First-principles data

At the DFT (r2SCAN) level, a Pd_Si center in silicon (Si) (in its lowest form at each charge) shows a diagonal component of the isotropic elastic dipole tensor, P11 = P22 = P33 (charge state +2, EF at VBM, positive for lattice expansion) of -0.2 eV.